## Nb5MnIr4 (P4/mmm)
PET-OMat-S (machine-learned potential) results
formation enthalpy: -0.4 eV per atom

## CaMg2Ru (Cmcm, no. 63)
DFT (PBEsol) results
formation enthalpy: 0.1 eV per atom